Computed values

We ran r2SCAN+rVV10 on the reaction Sn-O-H* + Ti(OMe)4 → Sn-O-Ti(OMe)3* + MeOH (next cycle's ligand exchange; following O-H* + SnCl4 → O-SnCl3* + HCl and then O-SnCl3* + H2O → O-SnCl2(OH)* + HCl and then O-SnCl2(OH)* + H2O → O-SnCl(OH)2* + HCl and then O-SnCl(OH)2* + H2O → O-Sn(OH)3* + HCl; the grafted Sn is bonded to one O and one OH of the surface) on α-cristobalite SiO₂(101) with a single-silanol surface concentration of 4.9 × 10¹⁴ cm⁻² (computational cell spanning 1.63 nm^2) (remark: this method missed its lab check on barriers; a lower path may exist; other bonds change too; the starting surface has a lower form) and found that its energy barrier relative to the adsorbed reactants is 0.76 eV, its transition-state energy relative to the separated reactants is -1.33 eV, its ΔE‡_rev (adsorbed products → TS) is 0.26 eV and its overall kinetic barrier (largest E_later − E_earlier over all pairs of states, counting desorption) is 1.63 eV.